DFT results

| compound | space group | method | wavelength (dip in reflectance) [nm] | reflectance (dip in reflectance) [%] |
|---|---|---|---|---|
| cubic TiFePtGa | F-43m | DFT-r2SCAN | 580 | 45 |